Simulation summary

AgAuSb₄ [P2/m]; r2SCAN+rVV10; DOS at EF 0.42 per eV per atom
K₂PaMoO₆ [I4/mmm]; DFT (r2SCAN); energy above the convex hull 71 meV atom⁻¹; cohesive energy of the solid 5.81 eV/atom; calculated density 5.78 g cm⁻³; energy of formation including the spin-orbit interaction -2.748 eV/atom